Calculated properties

- samarium oxysulfide [P3̄m1, #164], temperature: 300, carriers: holes, doping: 19: phonons at Γ and the response to a field (PBEsol) static permittivity entered in the AMSET transport calculation 13.8, effective energy of the polar optical phonons 54 meV
- KBaAu₄ [P6/mmm, #191]: r2SCAN meta-GGA bulk resistivity at room temperature 19.6 μΩ-cm
- LuRhIr₂B₂ [Cmmm, #65]: r2SCAN+rVV10 highest Drude plasma frequency along any direction 6.42 eV, largest minus smallest principal plasma frequency 3.45 eV
- ScZr₂N [P6₃/mmc, #194]: r2SCAN meta-GGA ΔHf -0.96 eV atom⁻¹
- Ac₂Cu₂I [P6̄m2, #187]: anisotropic Eliashberg theory in PBEsol critical temperature within the anisotropic Migdal–Eliashberg formalism 0.2 K
- indium(I) iodide [Cmcm, #63]: optB86b-vdW crystal density 5.50 g/cm3 [observed: density 5.32 g/cm³]
- YMgSn [I4/mmm]: r2SCAN meta-GGA solar absorptivity of a planar surface 51 %, −Re(ε)/Im(ε) at a wavelength of 633 nm 0.00, reflectivity at 633 nm 44 %, luminous transmittance in daylight (10 nm film) 28 %, polarised reflectance contrast ΔR at 633 nm 4 points, mean interband contribution to Im ε between 800 and 2500 nm 22.3
- LiRuIn₂ [Fm3̄m, #225]: r2SCAN, from the optical spectrum intraband plasma energy ħω_p 6.08 eV
- Be₂PI [Pna2₁, #33]: DD-r2SCANH with spin-orbit coupling calculated bandgap energy 3.32 eV
- Na₃Dy₂(BO₃)₃ [C2, #5]: r2SCAN, of the electrons alone, at long wavelengths refractive index 1.725, birefringence 0.031
- scandium thiophosphate [P1̄, #2]: HSE06 hybrid DFT calculated bandgap energy 2.76 eV
- cubic tantalum monocarbide: DFT (PBEsol) Allen–Dynes logarithmic average frequency 22.9 meV, clean-limit London penetration depth 31 nm, clean-limit coherence length 98 nm, Fermi-surface variation of the superconducting energy gap Δ 25 %, λ × mean-squared phonon energy 1187 meV²